Calculated properties

| Compound | Case | Method | Shortest H···H distance between the molecule and an inhibitor [Å] | h(Mo) of the precursor above the uppermost heavy atom of the unperturbed layer [Å] | Adsorbate net charge from Bader analysis [e] |
|---|---|---|---|---|---|
| bare TiN(100) | bis(tert-butylimido)bis(dimethylamido)molybdenum adsorbed on a full inhibitor layer of pyridine (bound by pyridine → C5H4N* + ½ H2; 4.5 per nm²), 1.78 nm² cell | r2SCAN+rVV10 | 2.03 | 4.0 | 0.01 |